orthorhombic CuP in Pbca | DFT (r2SCAN) | calculated band gap 0.00 eV
monoclinic CuHg2Be2GaTe6 in P21 | HSE06 with spin-orbit coupling | calculated band gap 1.22 eV
ScTeS in C2/m | hybrid DFT (HSE06) | calculated band gap 0.00 eV
Y6C5 in C2/m, no spin | r2SCAN+rVV10 | calculated band gap 0.00 eV